Calculations on the band of the Si-O stretch of OH bonded to La and Si (mixed with the motion of the slab's own bonds; the higher in wavenumber of 2 such; one mode per cell) at the reacting site after the step La-O-H* + HfCl4 → La-O-HfCl3* + HCl (earlier: LaCp3 binds at O-H and loses Cp as CpH, then H2O replaces the grafted group's Cp with OH, releasing CpH (twice)) on hydroxylated α-cristobalite SiO₂(101) (single silanols, 4.9 OH/nm²) (slab model with a cell area of 1.6 nm²) with r2SCAN+rVV10 (remark: not checked against measurements; the product may have lower forms) yield an infrared intensity (per cell, field normal to the surface) of 61 km/mol.